Simulation summary

With r2SCAN+U, we obtain for monoclinic double perovskite MnNiLu2O6 a lowest optical phonon frequency at Γ of 77 cm⁻¹.